When tetragonal Rh4Ni2Hf2B (110) (#139) is calculated with r²SCAN, the surface energy is 2.56 J/m².

We ran r²SCAN on rhombohedral TaZr2C (10-17) (#166) and found that its surface energy is 1.71 J/m².

When monoclinic Ti4YCa3O12 (021) (#6) is calculated with r2SCAN+rVV10, the surface energy is 1.70 J/m².

When trigonal Hg4Se3S (11-20) (#154) is calculated with r2SCAN+rVV10, the surface energy is 0.36 J/m².

We ran r2SCAN+rVV10 on orthorhombic ScYSe3 (111) (#62) and found that its surface energy is 0.88 J/m².

When pyrite-type MgO2 (100) is calculated with r²SCAN, the surface energy is 1.04 J/m².

When orthorhombic InCuLa2S5 (102) (#62) is calculated with r²SCAN, the surface energy is 0.76 J/m².

We ran r²SCAN on rhombohedral Cu3IrMg2 (11-23) (#166) and found that its surface energy is 1.57 J/m².